PBEsol+SOC run on B20 cobalt monosilicide, vanadium atom occupying a Co lattice site, 1 out of 16 (remark: doubtful: the moment doesn't fit the electron count, so bands are partly filled on this k-mesh) finished: total magnetic moment per cell = 2.258 μ_B, highest spin moment of any atom = 0.924 μ_B, largest magnitude of the atomic orbital moment μL = 0.016 μ_B